Within r2SCAN+rVV10, C6H8MnO4 [C2/c] is found to have a F_vib(50 K) of 202 meV per atom, a F_vib(100 K) of 201 meV per atom, a F_vib(200 K) of 195 meV per atom, a F_vib(298 K) of 185 meV per atom, a F_vib(600 K) of 136 meV per atom and a F_vib(1000 K) of 33 meV per atom.

GaBa3S4Cl [Pnma] was studied in r2SCAN+rVV10, where its F_vib(50 K) equals 28 meV per atom, its F_vib(100 K) equals 23 meV per atom, its F_vib(200 K) equals 0.0 meV per atom, its F_vib(298 K) equals -33 meV per atom, its F_vib(600 K) equals -179 meV per atom and its F_vib(1000 K) equals -432 meV per atom.

Ba2Ir3O9 [I23] was studied in r2SCAN meta-GGA, where its F_vib(50 K) equals 63 meV per atom, its F_vib(100 K) equals 61 meV per atom, its F_vib(200 K) equals 50 meV per atom, its F_vib(298 K) equals 32 meV per atom, its F_vib(600 K) equals -60 meV per atom and its F_vib(1000 K) equals -239 meV per atom.

Within r2SCAN meta-GGA, HfCrCuS4 [Imma] is found to have a F_vib(50 K) of 41 meV per atom, a F_vib(100 K) of 38 meV per atom, a F_vib(200 K) of 23 meV per atom, a F_vib(298 K) of -2 meV per atom, a F_vib(600 K) of -119 meV per atom and a F_vib(1000 K) of -332 meV per atom.